{"compound": "TiSiO4", "space_group": "No. 216", "method": "GW (G0W0 from LDA)", "calculated smallest direct gap [eV]": 7.372}
{"compound": "chalcopyrite CdSiAs2", "system": "+4.5% biaxial strain in the (001) plane", "method": "r²SCAN", "lowest optical phonon at the zone centre (negative if imaginary) [cm⁻¹]": 51.63}
{"compound": "SnCdCa", "space_group": "No. 189", "method": "GGA-PBEsol", "density of states within about 0.2 eV of the Fermi level [states/eV per atom]": 0.148}
{"compound": "Sn2SSe", "space_group": "No. 123", "system": "on the lattice of Cd2SSe", "method": "SevenNet-l3i5 (machine-learned potential)", "elastic constant C44 [GPa]": 1.67}
{"compound": "Ti3NbSi4", "space_group": "No. 47", "system": "-1.2% biaxial strain in the (001) plane", "method": "GGA-PBEsol", "calculated band gap [eV]": 0.00}
{"compound": "Ru5Ir", "space_group": "P-6m2", "method": "DFT-LDA", "density of states within about 0.2 eV of the Fermi level [states/eV per atom]": 0.807}
{"compound": "Pt2MoY", "space_group": "No. 38", "method": "SevenNet-0 (machine-learned potential)", "remark": "doubtful: it relaxed to a cell whose proportions differ from the given one's by over 8%", "bulk modulus [GPa]": 162}
{"compound": "rock-salt AgCl", "space_group": "Fm-3m", "system": "+0.8% uniaxial strain along [001]", "method": "GGA-PBE", "static dielectric constant": 15.6, "lab value": "unstrained AgCl (Fm-3m): static permittivity = 11.2 (298 K, at 1 MHz)"}
{"compound": "Cd2SSe", "space_group": "No. 156", "system": "+3% uniaxial strain along [0001]", "method": "GW (G0W0 from LDA)", "calculated smallest direct gap [eV]": 1.044}
{"compound": "WMo3Se3Te5", "space_group": "Pm", "system": "-1.5% biaxial strain in the (001) plane", "method": "r²SCAN+D3(BJ)", "density of states within about 0.4 eV of the Fermi level [states/eV per atom]": 0.243, "energy relative to the unstrained cell [meV/atom]": 6.047, "mean in-plane stress, positive in tension [GPa]": -2.780}
{"compound": "GaInCu2O4", "space_group": "No. 164", "system": "+1.2% uniaxial strain along [1-100]", "method": "MACE-MPA-0 (machine-learned potential)", "remark": "without LO-TO splitting", "highest zone-center phonon [cm-1]": 657}
{"compound": "W4S5Se3", "space_group": "No. 6", "method": "r²SCAN+D3(BJ)", "volume [Å³/atom]": 19.0}